Computed values

Calculations on SnHgCu₂Se₂S₂ (space group C2) with HSE06 with spin-orbit coupling yield a Rashba contribution to the spin texture at the conduction band edge (HSE06) of 96 % and a relative weight of the Rashba component in the HSE06 valence-band-edge spin texture of 34 %.
With HSE06 with spin-orbit coupling, we obtain for Cu3NbO4 (space group I-42m) a Rashba contribution to the spin texture at the conduction band edge (HSE06) of 0.00 %.